Compound; Symmetry; Method; Cell length a [Å]; Cell length b [Å]; Unit-cell edge length c [Å]
La6GeBi2Te3; No. 12; r²SCAN; 20.11; 4.601; 9.268